Calculated properties

When ZrRhCuSi2 [I-4m2] is calculated with DFT (r2SCAN), the N(E) within ~0.2 eV of EF is 0.468 states/eV per atom.
When a sheet of Pt4S3Se5 [Pm] (2 layers) is calculated with HSE06+D3, the average nearest-neighbor distance ⟨dNN⟩ is 2.422 Å, the z_max − z_min of the atomic positions is 8.169 Å and the mean interlayer spacing ⟨d⟩ is 5.362 Å.
When SO3 [P2_1/c, No. 14] is calculated with r²SCAN+rVV10, the calculated widest gap in the density of states around EF is 6.067 eV and the calculated energy gap between occupied and unoccupied states is 6.067 eV.
When a neutral Au vacancy in AuCu3 [Pmmm, No. 47] (32-atom host supercell) is calculated with vdW-DF2, the N(E) within ~0.4 eV of EF is 0.291 states/eV per atom.
We ran rVV10 on a substitutional Sb impurity at the Te site in MoSTe [Pnma, No. 62] (1/8 substitution) and found that its calculated widest gap in the density of states around EF is 0.503 eV and its calculated energy gap between occupied and unoccupied states is 0.000 eV.
When La substituting for Sr in SrTiVO5 [C2/c] (1 in 4) is calculated with r²SCAN+D3(BJ)-ATM (remark: doubtful: it includes the strain energy of another functional's geometry), the substitutional energy is -1.01 eV.
When the (100) surface of Nb2TiMoC4 [I-4m2] (6.6 Å film) is calculated with DFT-PBEsol, the N(E) within ~0.2 eV of EF is 0.521 states/eV per atom.
When CN [Pnnm, No. 58] is calculated with hybrid DFT (HSE06), the cell volume per atom is 6.1 Å³/atom.
When a (10-10) slab of TaMo2N3 [P-31m, No. 162] (4.3 Å thick) is calculated with hybrid DFT (HSE06), the calculated electronic band gap is 0.00 eV.
We ran SOGGA on Mg2HgZnS4 [I-42m, No. 121] and found that its cell volume per atom is 22.1 Å³/atom.
We ran DFT-PBEsol on Ca2Ir2Al [Immm, No. 71] and found that its N(E) within ~0.4 eV of EF is 0.478 states/eV per atom.
We ran DFT-PBEsol on a (001) slab of TiTa2Nb6 [C2/m, No. 12] (15.1 Å thick) and found that its calculated electronic band gap is 0.00 eV.